{"compound": "Cu2InAlO4", "space_group": "P-3m1", "system": "+3.6% uniaxial strain along [1-100], other dimensions held", "method": "MACE-MPA-0+D3(BJ) (machine-learned potential)", "remark": "without LO-TO splitting", "ω_max(Γ) [cm^-1]": 709}
{"compound": "Sc2ReO5", "space_group": "P4/n, tetragonal", "system": "using the Y2ReO5 cell parameters", "method": "PBE", "calculated band-gap energy [eV]": 0.95}
{"compound": "Hf2ZrTiO8", "space_group": "Pmm2, orthorhombic", "method": "PBEsol", "V/N [Å^3/atom]": 19.4}
{"compound": "Ge3Si3N8", "space_group": "C2, monoclinic", "system": "uniaxially strained by -4.5% along [001], zero transverse strain", "method": "PET-OMat-S (machine-learned potential)", "strain energy [meV atom⁻¹]": 21.70, "tension-positive uniaxial stress [GPa]": -14.81}
{"compound": "K5NaSe3", "space_group": "P-62m, hexagonal", "method": "HSE06@PBE", "calculated smallest direct gap [eV]": 1.980}
{"compound": "HgMnSSe", "space_group": "Cm, monoclinic", "system": "+3% biaxial strain parallel to (001)", "method": "LDA", "largest atomic spin magnetic moment [Bohr magnetons]": 4.002}
{"compound": "SiWO4", "space_group": "Cmmm, orthorhombic", "method": "PBEsol", "lowest zone-center optical phonon frequency (negative if imaginary) [cm^-1]": 111.7}
{"compound": "La3Si2", "space_group": "P4/mbm", "system": "-1.5% biaxial strain in the (110) plane", "method": "SevenNet-0 (machine-learned potential)", "V/N [Å^3/atom]": 27.6}
{"compound": "SnGeO4", "space_group": "Cmmm", "system": "+4.5% uniaxial strain along [100]", "method": "PBEsol", "V/N [Å^3/atom]": 11.1}
{"compound": "HfZrSi2", "space_group": "Pmm2, orthorhombic", "method": "PBE", "average DOS within approximately ±0.4 eV of the Fermi level [states/eV per atom]": 0.406}
{"compound": "Sr2CaTi3O9", "space_group": "Cmmm", "method": "MACE-MPA-0 (machine-learned potential)", "V/N [Å^3/atom]": 12.1}
{"compound": "SnZn2PSb", "space_group": "P4mm, tetragonal", "method": "PET-OMat-S (machine-learned potential)", "stiffness matrix element C11 [GPa]": 46.99, "stiffness matrix element C12 [GPa]": 29.95, "stiffness matrix element C13 [GPa]": 33.58, "stiffness matrix element C33 [GPa]": 57.67, "stiffness matrix element C44 [GPa]": -13.42}
{"compound": "Rb3GaP2", "space_group": "C2/c, monoclinic", "method": "PBE", "hole conductivity effective mass (directional harmonic mean) [m0]": 1.849}
{"compound": "In4Ga3As7", "space_group": "R3m, rhombohedral", "method": "PBE", "V/N [Å^3/atom]": 27.1}
{"compound": "Ga3In2Sb5", "space_group": "R3m, rhombohedral", "method": "PET-OMAD-S (machine-learned potential)", "remark": "without LO-TO splitting", "ω_max(Γ) [cm^-1]": 209}
{"compound": "Y2Sc2AlInN6", "space_group": "P2/m", "system": "-3% biaxial strain in the (001) plane", "method": "PBEsol", "remark": "doubtful", "hole conductivity effective mass (directional harmonic mean) [m0]": 0.457}